Formula  Space group  Theory  R2SCAN gap without the coupling [eV]
Be1 Rb1 Rh1 Se3  Cmcm  r²SCAN  0.68
Al1 Se1  P-6m2  r²SCAN  1.55
Ba3 Sb4 Sc2  C2/m  r²SCAN  0.12
aurivilliusite (Hg2OI)  -  r²SCAN  1.13